Calculated properties

YAg4Al2 (space group I4/mmm) was studied in r²SCAN, where its magnetic moment equals 0.00 μB/atom.
SrTiN$_2$ (space group P4/nmm) was studied in r²SCAN, where its magnetic moment equals 0.00 μB/atom.
Ba(BF$_4$)F (space group Pmn2$_1$) was studied in r²SCAN, where its magnetic moment equals 0.00 μB/atom.
Within r²SCAN, Mg$_{17}$Zn$_9$MoO$_{27}$ (space group R3m) (remark: the magnetic order is undecided) is found to have a magnetic moment of 0.04 μB/atom.